DFT results

Formula; Symmetry; Theory; Debye sound velocity [km s⁻¹]; Maximum speed of sound in any direction [km s⁻¹]; Minimum acoustic velocity v_min over all propagation directions [km s⁻¹]; Polycrystalline specific acoustic impedance ρv_L [MRayl]; Minimum lattice thermal conductivity at 300 K (Cahill model) [W m-1 K-1]
trihafnium tetranitride (Hf₃N₄); C2/m; r2SCAN meta-GGA; 3.85; 6.67; 3.03; 63.8; 1.11